Computed values

interstitial H in amorphous In-Sn oxide (In:Sn = 1:1) (charge -1, with H bonded to Sn at 1.92 Å, In at 1.98 Å, and 2.45 Å from the nearest O) was studied in r2SCAN meta-GGA (remark: a learned potential made the glass; this method's wavenumbers just missed their lab check), where its highest harmonic vibrational frequency of H equals 1379 cm^-1 and its Bader charge of the hydrogen atom equals -0.47 e.
interstitial H in amorphous In-Ti oxide (In:Ti = 5:1) (charge -1, with H bonded to In at 1.95 Å, In at 2.09 Å, In at 2.25 Å, and 2.51 Å from the nearest O) was studied in r2SCAN meta-GGA (remark: a learned potential made the glass; this method's wavenumbers just missed their lab check), where its highest harmonic vibrational frequency of H equals 1337 cm^-1 and its Bader charge of the hydrogen atom equals -0.51 e.
interstitial H in amorphous In-Hf oxide (In:Hf = 5:1) (charge -1, with H bonded to In at 1.72 Å, In at 2.22 Å, and 2.46 Å from the nearest O) was studied in r2SCAN meta-GGA (remark: a learned potential made the glass; this method's wavenumbers just missed their lab check), where its highest harmonic vibrational frequency of H equals 1758 cm^-1 and its Bader charge of the hydrogen atom equals -0.35 e.
Within r2SCAN meta-GGA, H interstitial in amorphous In-Ga-Sn-O (In:Ga:Sn = 1:1:1) (charge -1, with H bonded to In at 1.77 Å, In at 2.10 Å, and 2.25 Å from the nearest O) (remark: a learned potential made the glass; this method's wavenumbers just missed their lab check) is found to have a highest harmonic vibrational frequency of H of 1649 cm^-1 and a Bader charge of the hydrogen atom of -0.41 e.